{"compound": "ZrTe2", "space_group": "Fd-3m, #227", "system": "(100) surface plane", "method": "DFT (r2SCAN)", "remark": "on (100), nearest to Te and Zr", "energy of H2's fragments side by side in r2SCAN [eV]": 0.40}
{"compound": "Ti2Te", "space_group": "Pnma", "method": "DFT (r2SCAN)", "density [g/cm³]": 6.47, "energy above competing phases [meV/atom]": 60, "cohesive energy [eV/atom]": 4.41, "states at Fermi level [per eV per atom]": 0.54}